Formula	Symmetry	Functional	Ta-site bond length averaged over the 4 nearest neighbours [angstrom]
Ta2Zr2Ge3	C2/m	r2SCAN	2.704